First-principles data

Formula, Space group, Theory, Remark, Result
spinel titanium disulphide, -, HSE06 with spin–orbit coupling, -, intrinsic Seebeck coefficient at 300 K -78 uV/K; intrinsic Seebeck coefficient at 600 K -51 uV/K; intrinsic Seebeck coefficient at 900 K -27 uV/K
AsSeS, P21, HSE06 with spin–orbit coupling, -, intrinsic Seebeck coefficient at 900 K 6 uV/K
BaSrZnP2, Cmc21, HSE06 with spin–orbit coupling, -, intrinsic Seebeck coefficient along the b axis at 600 K 128 uV/K; undoped c-axis Seebeck coefficient at 600 K -94 uV/K; undoped c-axis Seebeck coefficient at 900 K -4 uV/K
CdBeTe2, Pmn21, HSE06 with spin–orbit coupling, -, undoped thermopower at 900 K with ∇T along a 498 uV/K; intrinsic Seebeck coefficient along the b axis at 900 K -1173 uV/K; undoped c-axis Seebeck coefficient at 900 K 213 uV/K
Ba4SrTe5, R-3m, HSE06 with spin–orbit coupling, -, undoped c-axis Seebeck coefficient at 900 K -326 uV/K
BaMg5Sb4, P-3m1, HSE06 with spin–orbit coupling, -, undoped thermopower at 300 K with ∇T along a -676 uV/K; undoped c-axis Seebeck coefficient at 300 K 733 uV/K
La2Zr2O5Se2, I4/mmm, r2SCAN with spin–orbit coupling, -, undoped thermopower at 900 K with ∇T along a -126 uV/K; undoped c-axis Seebeck coefficient at 900 K 1356 uV/K
AgPtAsS2, Cmc21, r2SCAN with spin–orbit coupling, "The undoped crystal's own electrons and holes change the coefficient by 10 μV/K or more up to 10¹⁸ per cm³ at 300 K, up to 10¹⁹ at 600 K and up to 10²⁰ at 900 K, and the second set's often at heavier doping and lower temperature too. Those values, of which some even have their sign reversed, hang on the gap, and on giving electrons and holes the same relaxation time. r2SCAN usually makes a gap too narrow. HSE06 gives these bands a gap of 0.69 eV", undoped thermopower at 300 K with ∇T along a 17 uV/K; undoped thermopower at 600 K with ∇T along a -10 uV/K
Ba2Ca2BiPO, I4mm, HSE06 with spin–orbit coupling, -, undoped thermopower at 300 K with ∇T along a -7 uV/K; undoped thermopower at 600 K with ∇T along a 1 uV/K
Ag2CdSnS4, Pm, HSE06 with spin–orbit coupling, -, "undoped Seebeck coefficient along the best-conducting direction at 300 K -241 uV/K; undoped Seebeck coefficient along the best-conducting direction at 600 K -164 uV/K; undoped Seebeck coefficient along the best-conducting direction at 900 K -146 uV/K; S (undoped, second-best conducting axis, 300 K) -615 uV/K; S (undoped, second-best conducting axis, 600 K) -308 uV/K; S (undoped, second-best conducting axis, 900 K) -201 uV/K"
PtS4F, P-1, r2SCAN with spin–orbit coupling, -, "S (undoped, second-best conducting axis, 900 K) -25 uV/K"
Cu2InGaSe4, I-42m, HSE06 with spin–orbit coupling, -, intrinsic Seebeck coefficient at 600 K -478 uV/K; intrinsic Seebeck coefficient at 900 K -307 uV/K